| formula | case | functional | remark | result |
|---|---|---|---|---|
| one Ga-for-Si substitution 5.3 Å deep in ZrSi2(021) with Si termination | cell axes ordered c < a < b | rev-vdW-DF2 | - | Ga z-coordinate relative to the top atoms of the clean slab (positive towards vacuum) -5.28 Å; off-site relaxation distance of gallium 0.01 Å; r(Ga–nearest Si) 2.62 Å; r(Ga–nearest Zr) 2.85 Å; AIM atomic charge q_Ga -0.28 e; maximal displacement magnitude among host atoms 0.06 Å |
| Ga in place of one Ti atom 4.5 Å below the Ti(0001) surface | - | rev-vdW-DF2 | magnetic, but relaxed without spin | Ga z-coordinate relative to the top atoms of the clean slab (positive towards vacuum) -4.50 Å; off-site relaxation distance of gallium 0.02 Å; r(Ga–nearest Ti) 2.80 Å; AIM atomic charge q_Ga -1.43 e; maximal displacement magnitude among host atoms 0.19 Å |
| Ga_Si in tetragonal MoSi2(110) (Mo/Si termination, site depth 2.3 Å) | - | rev-vdW-DF2 | - | Ga z-coordinate relative to the top atoms of the clean slab (positive towards vacuum) -2.25 Å; off-site relaxation distance of gallium 0.03 Å; r(Ga–nearest Si) 2.58 Å; r(Ga–nearest Mo) 2.62 Å; AIM atomic charge q_Ga 0.10 e; maximal displacement magnitude among host atoms 0.10 Å |